DFT results

Task: estimate the r2SCAN meta-GGA result for Co5Pt2PdNi2 in P4/mmm.
Answer: magnetic moment 1.24 μB per atom

Q: What does r2SCAN meta-GGA give for CeSF in P4/nmm, #129 (biaxially strained by +1.5% in the (001) plane)?
A: The magnetic moment is 0.33 μB per atom.

Task: estimate the DFT (PBEsol) result for KSmSe₂ in R3̄m, #166 (+1% [112̄0] uniaxial strain).
Answer: magnetic moment 1.25 μB per atom

Q: What does rMS-RPBEl give for MnPtNi2 in P4/mmm?
A: The magnetic moment is 1.31 μB per atom.

Task: estimate the DFT (PBEsol) result for Mg₂MnN₃ in P1̄, #2 (-2% [001] uniaxial strain).
Answer: magnetic moment 0.00 μB per atom

Task: estimate the LDA (VWN) result for NiPt2Cu3 in Pmmm.
Answer: magnetic moment 0.13 μB per atom

Task: estimate the HSE06 hybrid DFT result for NpF₄ in I4₁/amd, #141.
Answer: magnetic moment 0.60 μB per atom

Q: What does DFT (PBEsol) give for Co₅CuGa₄ in P4/mmm, #123?
A: The magnetic moment is 0.07 μB per atom.

Q: What does MS1 give for LiFeI4 in P2/m (spins alternating (001) planes) (remark: doubtful: a label or description may not fit the structure that was computed)?
A: The magnetic moment is 0.00 μB per atom.

Q: What does BEEF-vdW give for Co₉B₂Ge₄ in I4̄2m, #121?
A: The magnetic moment is 0.35 μB per atom.

Task: estimate the DFT (PBEsol) result for FeCo₂B in Pnma, #62 (ε_biax = +1% in the (100) plane, all other strains zero).
Answer: magnetic moment 1.14 μB per atom

Task: estimate the DFT (PBEsol) result for WFe3Ni4 in I4/mmm (at 8 GPa).
Answer: magnetic moment 0.83 μB per atom